First-principles data

Task: estimate the rev-vdW-DF2 result for a layer of adsorbed CH3C on Si-terminated C49 TiSi2(021) (lattice parameters a < c < b) (cell cross-section 1.36 nm^2) (remark: not checked against measurements).
Answer: adsorbate formation energy averaged over the layer, 0.7 nm⁻², with chemical potentials set by CH4(g) and H2(g) 1.42 eV, adsorbate formation energy averaged over the layer, 3.7 nm⁻², with chemical potentials set by CH4(g) and H2(g) 1.39 eV, adsorbate formation energy averaged over the layer, 5.2 nm⁻², with chemical potentials set by CH4(g) and H2(g) 1.63 eV, adsorbate formation energy averaged over the layer, 7.4 nm⁻², with chemical potentials set by CH4(g) and H2(g) 1.89 eV and adsorbate formation energy averaged over the layer, 8.1 nm⁻², with chemical potentials set by CH4(g) and H2(g) 2.11 eV

Task: estimate the HSE06 result for a Si dangling bond (backed by two Si and one O) with P in place of the Si near the interface of HfO2 on Si(001) (0.6 Å deep in Si, interface 2, bottom Si(001)/HfO2 interface) (remark: one site in one model).
Answer: net spin magnetic moment in charge state 0 0.00 μB, shortest bond length of the P atom, to O, charge state 0 1.632 angstrom and IAO partial charge on P (charge state 0) 0.35 e

Task: estimate the B3LYP-D4/C-PCM result for the transition state in the aqueous cleavage of the In-O bond of In(OH)F(H2O)-OIn(OH)2(H2O) (a cluster model of In2O3) by OH⁻ (3 further explicit waters, etchant at 1 mol/L, hydrolysis; at this point: In-O breaks).
Answer: distance between the central In and the leaving O 2.982 angstrom and abs(ν_imag) 100 cm^-1

Task: estimate the optB88-vdW//rev-vdW-DF2 result for the reaction H2O2* + Cl* → OOH* + HCl* on the Ir(111) surface (remark: not checked against measurements).
Answer: Δ_rE for separately adsorbed species 1.04 eV

Q: What does B2GP-PLYP-D3(BJ)//ωB97X-D3(BJ) give for the gas-phase ion-pair formation e⁻ + MoCpCl → MoCl⁺ + Cp⁻ + e⁻ (remark: not checked against measurements)?
A: The 0 K thermochemical limit for the reaction is 10.33 eV.

Q: What does PBE0-D3(BJ)//ωB97X-D3(BJ) give for e + NbF2Cl → Cl + NbF2+ + 2e (dissociative ionization, gas phase) (remark: not checked against measurements)?
A: The 0 K thermochemical limit for the reaction is 12.48 eV.

Q: What does RPBE//r2SCAN+rVV10 give for the reaction Mg-O-H* + Hf(NMe2)4 → Mg-O-Hf(NMe2)3* + HNMe2 (next cycle's ligand exchange; following O-H* + MgCp2 → O-Mg(C5H5)* + CpH and then O-Mg(C5H5)* + H2O → O-Mg(OH)* + CpH; the grafted Mg is bonded to two O and one OH of the surface) on α-cristobalite SiO2(101) with 4.9 single silanols per nm² (1.63 nm² cell) (remark: not checked against measurements; other bonds change too; the reference surface relaxed to a lower form)?
A: The reactant adsorption energy (negative if bound) is 0.24 eV.

Q: What does scalar-relativistic r2SCAN give for an isolated pair of neutral Cd and Lu atoms (lowest electronic state found, classical scattering by the repulsive part of the potential, Lu striking Cd at rest, by laboratory energy) (remark: not checked against measurements)?
A: The elastic stopping cross section at 256 eV is 636 eV Å², the elastic stopping cross section at 767 eV is 1230 eV Å², the elastic stopping cross section at 2556 eV is 2380 eV Å² and the elastic stopping cross section at 7669 eV is 4050 eV Å².

Q: What does scalar-relativistic r2SCAN give for a two-atom system of uncharged Ar and Cu in free space (spin-polarized (unrestricted), lowest state found)?
A: The ⟨S^2⟩ at 1.8 Å separation is 0.75, the ⟨S^2⟩ at 2 Å separation is 0.75, the ⟨S^2⟩ at 2.2 Å separation is 0.75, the ⟨S^2⟩ at 2.4 Å separation is 0.75, the ⟨S^2⟩ at 2.6 Å separation is 0.75 and the ⟨S^2⟩ at 2.8 Å separation is 0.75.

Q: What does ωB97M-V//r2SCAN+rVV10 give for GeH4 adsorbed on H-terminated Si(110) (one H per top-layer Si atom) (simulation cell cross-section 1.25 nm²) (remark: not checked against measurements)?
A: The molecular E_ads, negative for exothermic adsorption is -0.20 eV.

Task: estimate the r2SCAN on r2SCAN+rVV10 geometries result for 2H-MoTe2:Nb (P63/mmc, 12.5% Mo-site substitution, [Nb] = 1.6×10²¹ cm⁻³) (bulk layered structure, periodically repeated neutral impurities, r2SCAN+rVV10 lattice of the pure host, spin-orbit coupling not included) (remark: not checked against measurements).
Answer: Fermi level penetration into the valence band (rigid bands of the pure host, same hole density) 0.226 eV and DOS at the Fermi level in the rigid-band approximation (undoped host, same hole density) 2.1e+22 per eV per cm³

Task: estimate the r2SCAN with a full core hole result for an O atom (neighbours Ga at 1.84 Å (which has 4 O), In at 2.16 Å (6 O), Zn at 2.19 Å (5 O), In at 2.32 Å (6 O)) in low-density a-InGaZnO4 (ρ = 5.53 g/cm³) (defect-free, melt-quenched sample 2, broadened by 1 eV, energy scale aligned to the experimental peak of ZnO) (remark: such values missed their lab check; a learned potential made the glass).
Answer: X-ray absorption onset E_onset at the O K edge (0.25 Mb criterion) 531.95 eV, O K-edge XAS intensity-weighted average energy (IWAE, 528–548 eV) 538.14 eV, O K-edge XAS peak position (1st of 2 peaks) 534.9 eV and energy of the 2nd of 2 maxima in the oxygen K-edge X-ray absorption spectrum 537.8 eV

Task: estimate the rev-vdW-DF2 result for a substitutional Mo atom in the top layer of Ru(0001).
Answer: z(Mo) − z(top atoms of clean surface) 0.02 angstrom, deviation of the molybdenum atom from the regular lattice position 0.02 angstrom, closest molybdenum–ruthenium contact distance 2.59 angstrom, net charge on molybdenum (Bader partitioning) 0.64 e and maximum host-atom displacement Δr_max 0.02 angstrom

Q: What does rev-vdW-DF2 give for the reaction ZrCp2* → Zr(Cp)* + (Cp)* on Si-terminated ZrSi2(021) (axes c < a < b) (remark: DFT didn't follow the whole path)?
A: The d_TS(Zr-C), breaking bond is 3.54 angstrom, the imaginary frequency of the transition state (magnitude, rigid slab) is 73 cm^-1, the transition-state net Bader charge of the adsorbate is 0.33 e and the ZPE difference between transition state and initial state is -0.07 eV.

Q: What does r2SCAN+rVV10//rev-vdW-DF2 give for the reaction Ni(dmap)2(g) + SiH4(g) → NiSi(s) + 2 CH3N(CH3)CH2C(CH3)O(g) + 3 H2(g) (dmap: 1-dimethylamino-2-propoxide) (remark: this method missed its lab check, putting depositions too far uphill)?
A: The E_elec(products) − E_elec(reactants) is 0.25 eV, the Gibbs reaction energy at 200 °C, all gases at 1 bar each is -2.51 eV, the Gibbs reaction energy at 300 °C, all gases at 1 bar each is -3.00 eV and the Gibbs reaction energy at 400 °C, all gases at 1 bar each is -3.50 eV.

Q: What does rev-vdW-DF2//PBE0-D3(BJ) give for the gas-phase reaction cyclo[CH2CH2CH2CHCH] → CpH + H2 (remark: the same calculation in ωB97M-V missed its lab check on main-group barriers)?
A: The ΔH‡ at 298 K for one step is 204.0 kJ/mol.

Q: What does HSE06//r2SCAN+rVV10 give for the reaction H(g) → H(surface) on monolayer MoS2 with 8.6 × 10¹⁴ cm⁻² of adsorbed hydrogen (1.40 nm^2 surface supercell) (remark: not checked against measurements; a rebuilt layer, which a real surface needn't reach)?
A: The mean reaction energy between zero coverage and this coverage is -1.34 eV.

Q: What does r2SCAN on r2SCAN+rVV10 geometries give for a Mo atom (bonded to 2 O and 2 Cl, and to 3 Co and 2 Si of the surface) of intact adsorbed MoO2Cl2 on bare CoSi2(111) slab whose topmost trilayer is Si–Co–Si (0.91 nm⁻² coverage) (remark: partly dissociated, with a bond stretched by over 18%)?
A: The net Bader charge of the molybdenum atom in the ground state is 1.30 e, the q_Bader(Mo) with the core hole (hole charge included) is 0.80 e and the Bader electron gain ΔN of the adsorbate in response to core ionization (overestimates the transferred charge) is 1.36.

Q: What does r2SCAN + T-matrix and Boltzmann transport give for substitutional W on the Al site in cubic AlAs (defect density 1e20 cm-3, +1 charge state, 2 unpaired spins, 300 K, BTE-RTA, electron-phonon scattering not included) (remark: this method missed its lab check on dopants that give free carriers; the defect's scattering is probably a little low; leaves out scattering by the defect's spin or reorientation)?
A: The ν at 50% cumulative κ_L is 2.4 THz and the phonon mean-free-path threshold below which 50% of heat conduction occurs is 88 nm.

Task: estimate the r2SCAN+rVV10 result for t-phase ZrO2 (space group P42/nmc) with 6.25 cation% Si (on a (111) polar-phase template at 0% epitaxial strain, in its own energetically favored orientation, one Zr30Si2O64 quasirandom configuration) (remark: not checked against measurements).
Answer: smallest pseudocubic lattice constant 5.065 angstrom, intermediate pseudocubic lattice parameter 5.070 angstrom and maximum pseudocubic lattice parameter 5.245 angstrom

Task: estimate the LDA result for polar orthorhombic (Pca21) HfO2 with Al on 6.25% of the cation sites and compensating vacancies on 1.56% of the O sites (uniform switching with polar-spacer interchange, (111) film, ε_biax = -2%, one quasirandom Hf30Al2O63 cell) (remark: the same calculation in r2SCAN+rVV10 missed its lab check; the polar phase is strongly distorted; the saddle didn't fully converge; real films switch at far lower fields).
Answer: intrinsic coercive field for forward switching, from the steepest slope of the energy path 4.4 MV/cm and backward-switching intrinsic E_c, from the steepest gradient of the energy–polarization path 5.6 MV/cm

Task: estimate the transition-state theory on optB88-vdW//r2SCAN+rVV10 result for the reaction [C2H5S]* + MoCl5 → Cl* + [C2H5S]MoCl4 at a full inhibitor layer of ethanethiol (bound by EtSH → C2H5S* + ½ H2; 6.1 per nm²) on clean W(110) (1.48 nm² slab cell, gas phase at 10 Pa) (remark: not checked against measurements; each molecule is taken to wait as the bound ion; the adsorbed precursor is ionized, so this holds only at about one per cell; with estimated vibrations).
Answer: base-10 logarithm of the per-site net rate in s⁻¹ at 250 °C, assuming no competing reactions -10.9, base-10 logarithm of the per-site net rate in s⁻¹ at 400 °C, assuming no competing reactions -8.0 and base-10 logarithm of the per-site net rate in s⁻¹ at 550 °C, assuming no competing reactions -6.8

Q: What does RPBE + dilute-defect thermodynamics with r2SCAN vibrations give for a Cu vacancy in Cu3Al in Pmmn (C_2v site of multiplicity 2, twofold axis along c, lattice parameter a smaller than b) (remark: the same calculation in r2SCAN missed its lab check on diffusion in compounds)?
A: The log10 of the equilibrium defect concentration per lattice site at 400 °C in the stoichiometric crystal is -6.9, the log10 of the equilibrium defect concentration per lattice site at 400 °C with 0.2 at.% excess Al is -6.8 and the log10 of the equilibrium defect concentration per lattice site at 400 °C with 0.2 at.% excess Cu is -6.9.

Q: What does transition-state theory on r2SCAN-D4//PBE0-D3(BJ) give for the gas-phase reaction SiH(NMe2)3 → Si(NMe2)2 + HNMe2 (remark: not checked against measurements)?
A: The decadic logarithm of k∞ in s⁻¹ at a temperature of 200 °C is -17.1, the decadic logarithm of k∞ in s⁻¹ at a temperature of 300 °C is -11.7 and the decadic logarithm of k∞ in s⁻¹ at a temperature of 400 °C is -7.9.